- Li2MnSnSe4 (I-4, no. 82): r²SCAN+rVV10 maximum local magnetic moment 4.27 Bohr magnetons, saturation magnetization 0.00 T, energy by which FM order is favored over the best competing order -7 meV per magnetic atom
- KSiF5·H2O (Cm): r²SCAN+rVV10 calculated band gap 8.00 eV
- W3Ir (Pm-3n, no. 223): DFT-PBE total magnetic moment per atom 0.00 μB per atom
- Rh2Te (I4/mmm, no. 139): DFT-PBE E_form -0.17 eV atom⁻¹
- Sr2Zn2O(BO3)2 (P-3, no. 147): r²SCAN+rVV10 theoretical density 4.26 g/cm^3, signed distance to the hull of all other phases (positive above) 309 meV atom⁻¹, cohesive energy (E_coh) 5.40 eV atom⁻¹
- CsLiSO4 (P4/nbm): DFT-r2SCAN E_form -1.95 eV atom⁻¹
- AgAuTe (Cmcm, no. 63): r²SCAN+rVV10 total magnetic moment per atom 0.00 μB per atom
- Mn5As2Se2 (Pccm, no. 49): DFT-r2SCAN theoretical density 4.78 g/cm^3, cohesive energy (E_coh) 3.63 eV atom⁻¹
- NaB2F7 (R-3, no. 148): DFT-r2SCAN theoretical density 1.93 g/cm^3, signed distance to the hull of all other phases (positive above) 16 meV atom⁻¹, cohesive energy (E_coh) 5.05 eV atom⁻¹
- Cs2Be2O3 (R-3m, no. 166): r²SCAN+rVV10 theoretical density 4.28 g/cm^3, cohesive energy (E_coh) 4.85 eV atom⁻¹
- La3O3TeI (P4/nmm, no. 129): DFT-HSE06 calculated band gap 2.91 eV
- Zr6CoBi2 (P-62m): DFT-r2SCAN total magnetic moment per atom 0.00 μB per atom